Q: What does DFT (r2SCAN) give for a (001) slab of MgTiCu in P4/nmm?
A: The surface energy is 0.85 J/m2.

Task: estimate the DFT (r2SCAN) result for a (301) slab of Cu$_{17}$SiP$_9$ in I-4m2.
Answer: surface energy 0.71 J/m2